DFT results

When tetragonal YCu4 [#139] is calculated with PET-OMAD-S (machine-learned potential), the E_f is -0.1 eV atom⁻¹. We ran GGA-PBEsol on monoclinic Ba2SrReO6 [#12] and found that its E_f is -2.5 eV atom⁻¹. When RbMgAuTe2 [Cmme] is calculated with r²SCAN, the E_f is -0.9 eV atom⁻¹. When trigonal Rh2In3 [#164] is calculated with LDA (remark: doubtful: it includes the strain energy of another functional's geometry), the E_f is -0.4 eV atom⁻¹. When tetragonal Zr2NbIn [#123] is calculated with optB86b-vdW (remark: doubtful: it includes the strain energy of another functional's geometry), the E_f is -0.2 eV atom⁻¹. When TiMnSb [Pnma] is calculated with r²SCAN (remark: doubtful), the E_f is -0.4 eV atom⁻¹. When orthorhombic RuNi3Si2 [#26] is calculated with PET-OMat-S (machine-learned potential), the E_f is -0.5 eV atom⁻¹. We ran r²SCAN+SOC on CaTaNbRu3 [I4/mmm] and found that its E_f is -0.3 eV atom⁻¹. We ran PET-MAD-S 1.6 (machine-learned potential) on KIn2ClBr2 [I4/mmm] and found that its E_f is -1.3 eV atom⁻¹. When CsRb2Na15As6 [P31m] is calculated with r²SCAN+rVV10, the E_f is -0.5 eV atom⁻¹. We ran MACE-MPA-0+D3(BJ) (machine-learned potential) on a 2D slab of monoclinic USeO5 [#11] (1L nanosheet) and found that its E_f is -2.2 eV atom⁻¹. When a 2D slab of trigonal NbSn2S6 [#162] (1L nanosheet) is calculated with HSE06+D3(BJ) (remark: doubtful: it includes the strain energy of another functional's geometry), the E_f is -0.6 eV atom⁻¹. We ran r²SCAN+SOC on hexagonal TiNbCN [#187] and found that its E_f is -1.2 eV atom⁻¹. When CoCu [R-3m] is calculated with GGA-PBEsol, the E_f is 0.0 eV atom⁻¹. We ran HSE06 on rhombohedral Co5Te6 [#148] (remark: doubtful: a missing or small moment may come from starting with too little spin, or none) and found that its E_f is 0.0 eV atom⁻¹. We ran optB88-vdW on trigonal HfTiInN [#164] (remark: doubtful: it includes the strain energy of another functional's geometry) and found that its E_f is -1.2 eV atom⁻¹.